At the r2SCAN+rVV10 level, Bi6TeO12 (R-3) shows a bulk modulus of 86 GPa.
According to PBEsol, KLiY2Ge2S6 (P21/m) has a bulk modulus of 21 GPa.
At the r²SCAN level, the Mn4Po3Se(102) surface (I-42m) (NSP calculation) shows an E_vac − E_VBM of 5.43 eV.
According to r2SCAN+rVV10, the Li-Ru-Cu compound LiRu2Cu (P-3m1) has a total magnetic moment per atom of 0.00 Bohr magnetons per atom.
At the HSE06 level, the gadolinium bismuth oxide Gd2Bi4O9 (I4/m) shows a calculated min. direct gap of 3.35 eV.
At the r²SCAN level, the Sc2HfCO2(10-12) surface (P6_3/mmc) shows an E_surf of 1.64 J/m2.
According to r²SCAN, La2CuTe (R-3m) has a cell volume per atom of 31.4 Å3/atom.
According to r2SCAN+U+rVV10, NaCa6MnW8O32 (P1) (remark: the magnetic order is undecided) has a total magnetic moment per atom of 0.08 Bohr magnetons per atom.
According to r²SCAN, the (21-30) surface of Ti-Ru-Al compound Ti6Ru7Al (R-3) has an E_surf of 2.99 J/m2.
At the r2SCANh level, NaBiO3 (sodium bismuthate(V)) (R3c) shows a total magnetic moment per atom of 0.00 Bohr magnetons per atom.
According to HSE06, CaAgSCl (Pnma) has a calculated min. direct gap of 2.87 eV and a calculated electronic band gap Eg with SOC included of 2.86 eV.
At the r2SCAN+rVV10 level, the Cs-Ni-In compound Cs3Ni3In5 (R-3m) shows a calculated density of 4.45 g/cc and an E_coh per atom of 2.94 eV atom⁻¹.